{"formula": "amorphous In-Zn oxide (In:Zn = 2:1)", "case": "hydroxyl's O at two interstitial H from a split H2 (charge 0)", "xc": "HSE06 ΔSCF on r2SCAN geometries", "remark": "a learned potential made the glass", "O 1s XPS binding-energy shift from the element's mean in the defect-free film (4-site average) [eV]": 1.65, "lowest O 1s core-level shift among 4 sites, relative to the mean O 1s binding energy of the defect-free film [eV]": 1.19, "O 1s core-level binding energy shift relative to the O average in the defect-free film (maximum over 4 sites) [eV]": 2.04, "O 1s ΔBE spread (1σ over 4 sites) [eV]": 0.35}
{"formula": "non-crystalline In–Ga–Zn oxide with [In]:[Ga]:[Zn] = 1:1:4", "case": "O atom (neighbours Zn at 1.88 Å (which has 4 O), Zn at 1.92 Å (4 O), In at 2.27 Å (6 O), Zn at 2.47 Å (4 O); 2.57 Å from the defect) at an O vacancy with one H 2.9 Å away (charge -1; as H on metal; the missing O was bonded to 4 Zn; the metals nearest to the vacant site are Zn at 1.1 Å, Zn at 1.6 Å, Zn at 2.2 Å, Zn at 3.2 Å and Zn at 3.3 Å)", "xc": "r2SCAN ΔSCF", "remark": "not checked against measurements; a learned potential made the glass; metals trap two of the electrons, and in HSE06 such forms are almost never as stable as charge +1; includes a lasting rearrangement of the glass; without the cell's charged background, about 0.2 eV higher per unit of positive charge", "ΔEB(O 1s) with respect to the pristine-film O average [eV]": -0.84}